Simulation summary

According to DFT-r2SCAN, La5Mg2Al in I4/mmm has an electric field gradient Vzz at Mg of 0.61 ×10²¹ V/m², a (Vxx − Vyy)/Vzz at the Mg site of 0.26, an unsigned quadrupole coupling constant (QCC) of Mg of 2.94 MHz, a frequency of the uppermost Mg NQR line of 0.871 MHz, an electric field gradient Vzz at Al of -0.33 ×10²¹ V/m² and a (Vxx − Vyy)/Vzz at the Al site of 0.00.
According to DFT-r2SCAN, Ba₂SrPd₄Sn₃ in P4̄m2, no. 115 has a plasma frequency of 2.89 eV, a vF,rms of 3.73 ×10⁵ m/s, a ρλ of 23.9 ×10⁻¹⁶ Ω m², a minimum plasma energy ħω_p of 1.82 eV, a max. plasma freq. of 3.30 eV and a resistivity–mean free path product along the best axis of 18.8 ×10⁻¹⁶ Ω m².
According to DFT-r2SCAN, Y₆CuS₄ in Cmcm, no. 63 has an average QTAIM charge of Y of 1.54 e, an average QTAIM charge of Cu of -2.39 e and an average QTAIM charge of S of -1.72 e.
At the DFT-r2SCAN level, Ag₅InSn in C2/c, no. 15 shows a formation enthalpy of 0.01 eV per atom.
At the DFT-r2SCAN level, In₃GeO₆ in Cmc2₁, no. 36 shows a reflectivity for light of wavelength 450 nm of 5 %, a reflectivity for light of wavelength 550 nm of 1 %, a reflectivity for light of wavelength 633 nm of 4 % and a reflectivity for light of wavelength 650 nm of 7 %.
At the r2SCAN+rVV10 level, MgBeTe2 in P-4m2 shows a number of electrons in occupied 5s states per Te atom of 1.6, an occupied Te 5s band centre relative to the VBM of -10.63 eV, a number of electrons in occupied 5p states per Te atom of 4.7 and an occupied Te 5p band centre relative to the VBM of -2.14 eV.
At the DFT-r2SCAN level, Ca₄CdO₅ in C2/m, no. 12 shows an E_above_hull of 0.0 meV atom⁻¹, a cohesive energy of 5.20 eV per atom and a density of 4.31 g/cm3.
At the DFT-r2SCAN level, NiRh₆Pt₅ in Immm, no. 71 shows a plasma frequency of 5.88 eV, a vF,rms of 3.72 ×10⁵ m/s, a ρλ of 5.94 ×10⁻¹⁶ Ω m², a minimum plasma energy ħω_p of 5.79 eV, a max. plasma freq. of 5.97 eV and a resistivity–mean free path product along the best axis of 5.66 ×10⁻¹⁶ Ω m².
According to DFT-r2SCAN, Sr₅Ca₂Sn₃N₂ in Cmmm, no. 65 has an ε1 at 633 nm of 6.9 and an imaginary dielectric function ε2(633 nm) of 11.
At the DFT-r2SCAN level, Ti₄Nb₂C₃Sb₃ in C2/c, no. 15 shows a formation enthalpy of -0.69 eV per atom.
At the DFT-r2SCAN level, CaRh₄As₁₂ in Im3̄, no. 204 shows a shortest Rh–As bond length of 2.47 Å and a shortest Ca–As bond length of 3.23 Å.
At the r2SCAN+U level, K₃U₂ZrO₉ in P3m1, no. 156 shows an average QTAIM charge of K of 0.85 e, an average QTAIM charge of U of 2.93 e, an average QTAIM charge of Zr of 2.68 e and an average QTAIM charge of O of -1.23 e.
According to r2SCAN shifted to the HSE06 gap, Na₂CdPuS₄ in P2/m, no. 10 has a RI at 589 nm (vibration direction 39° from a) of 2.33, a RI at 589 nm (20° from the c axis) of 2.68 and a refractive index n along [010] at λ = 589 nm of 2.67.
According to DFT-r2SCAN, ordered FeAs₀.₅P₀.₅ in Pmc2₁, no. 26 has a shear modulus of elasticity of 110 GPa, a Young modulus of 252 GPa, a Poisson ratio (ν) of 0.15, a density of 7.14 g/cm3, a K of 118 GPa and an elastic anisotropy index Aᵁ of 0.20.
At the r2SCAN+rVV10 level, Y₃Te₄ in I4/mmm, no. 139 shows a CIE L* of 60, a CIELAB a* of 3, a CIE 1976 b* coordinate of 0.00 and a CIE 1976 a,b chroma of 3.
According to DFT-r2SCAN, Sr₄Rh₂Ga₃ in C2/m, no. 12 has an imaginary part of the interband dielectric function at 3 eV of 7.9 and an imaginary part of the interband dielectric function at 5 eV of 4.1.